Calculated properties

Q: What does r2SCAN+rVV10 give for the reaction GeH3SiH3(g) → GeH3* + SiH3* (dissociative adsorption) at two bonded surface atoms (bare Ge and bare Ge) on otherwise hydrogen-terminated Ge(110) surface (1.36 nm² cell)?
A: The zero-point energy correction to the activation energy from the adsorbed state is -0.05 eV, the ΔZPE of the transition state relative to the separated reactants is -0.04 eV and the zero-point energy correction to the adsorption energy before reaction is 0.01 eV.

Q: What does r2SCAN on HSE06 geometries give for the (V(O)–Al(Si)) defect complex in zircon (ZrSiO4) (charge +2, spin 1/2, about C1 symmetry, nucleus: Si with 4 O at 1.61 to 1.68 Å, 3.31 Å from the atom with the most spin) (remark: the isotropic part lacks core polarization)?
A: The ²⁹Si isotropic hyperfine coupling constant is 1.60 MHz and the ²⁹Si dipolar hyperfine coupling T (A∥ = a_iso + 2T) is -0.40 MHz.